Calculated properties

BaPdO3 (space group Pm-3m) | r²SCAN | electronic density of states near the Fermi level (within about 0.2 eV) 1.006 states/eV per atom | energy relative to the P63mc phase 161.6 meV/atom
NbW₃Al₄ (space group Pm, no. 6), lattice parameters set to Ti₃NbAl₄ values | r2SCAN+rVV10 | electronic density of states near the Fermi level (within about 0.2 eV) 0.497 states/eV per atom
Au₂AgPd₂Sn (space group P-4m2, no. 115) | BEEF-vdW | electronic density of states near the Fermi level (within about 0.2 eV) 0.419 states/eV per atom
NbMnFe (space group Imma, no. 74) | GGA-PBEsol | electronic density of states near the Fermi level (within about 0.2 eV) 1.266 states/eV per atom | Voigt–Reuss–Hill shear modulus 110.4 GPa | aggregate Young's modulus Y (VRH) 291.3 GPa | isotropic Poisson ratio (VRH) 0.320 | polycrystalline P-wave velocity 6.794 km s⁻¹ | polycrystalline transverse sound velocity 3.498 km s⁻¹